Computed values

| formula | symmetry | system | lab value | theory | remark | result |
|---|---|---|---|---|---|---|
| WMo2Ge4Si2 | C2/m | (001) surface, 12.5 Å film | - | PBEsol | - | work function 4.5 eV |
| fct CoPt | - | (1 0 1) face, 6.5 Å thick film | - | PBE | - | mean distance to the nearest neighbour 2.601 Å; distance between the film's outermost nuclei 4.322 Å; shortest distance between two atoms 2.596 Å |
| CdI2 | - | Tl substituting for Cd in a sheet, 1 in 12 | - | BLYP+D3(BJ) | - | ionization energy 5.5 eV |
| ordered In0.25Ga0.75Sb | P-43m | - | - | LDA | - | volume 29 Å³/atom |
| ordered GeSe0.5Te0.5 | P21/m | 2D slab, 2-layer | - | HSE06@PBE | - | electron affinity 3.7 eV |
| SnBiSbSe4 | R3m | - | - | rev-vdW-DF2 | - | lattice constant a 4.140 Å; lattice constant c 39.59 Å |
| ordered Ta0.25Nb0.75C | Pm-3m | neutral Nb-on-Ta antisite, 32-atom supercell | - | PBEsol | - | mean outward shift of the defect site's first shell of neighbours 0.011 Å; largest shift of a host atom 0.011 Å |
| titanium germanide (Ti5Ge3) | P63/mcm | neutral C interstitial, 32-atom host supercell, Ti-rich regime | - | PBEsol | - | formation energy -2.2 eV |
| Fe | Fm-3m | (110) surface, 7.2 Å film | Fe (δ, Im-3m): mean surface energy = 2.22 J/m² (high temperature, printed temperature unit doubtful) | WC | doubtful: it includes the strain energy of another functional's geometry | surface energy 3.6 J/m2 |
| ordered Ge2.5Si0.5N4 | R-3m | neutral Ge-site vacancy (6-fold site), 28-atom supercell | - | PBEsol | doubtful: the moment doesn't fit the electron count, so bands are partly filled on this k-mesh | net spin moment of the cell 0.977 μB; largest spin moment on one atom 0.123 μB |
| HfSeTe | - | Nb substituting for Hf in a sheet, dopant: Nb, 14.3% | - | PBE | doubtful | work function 4.9 eV |
| barium calcium arsenide (BaCa2As2) | Cmc21 | (1 0 0) face, 6.9 Å thick film | - | PBEsol | - | surface energy 0.8 J/m2 |
| InBAs2 | P3m1 | neutral As-site vacancy (3-fold site), 36-atom supercell | - | LDA | - | density of states within about 0.4 eV of the Fermi level 0.204 states/eV per atom |
| lead zirconium titanium oxide (Pb2ZrTiO6) | P4mm | Cl substituting for O (next to 1 Zr), dopant: Cl, 8.33% | - | PBE | - | lattice constant a 5.691 Å; lattice constant c 4.934 Å; mean distance from the doped site to its nearest neighbour 2.564 Å; change in volume per atom 11.70 % |
| ordered Ge0.125Si0.875 | R3 | - | - | PBEsol | - | calculated band gap 0.0 eV |
| baddeleyite-type TiO2 | - | (0 0 1) face, 5.0 Å thick film | TiO2 (phase not stated): electron affinity = 4.2 eV (approximate, solar cell photoanode) | WC | - | electron affinity 4.6 eV |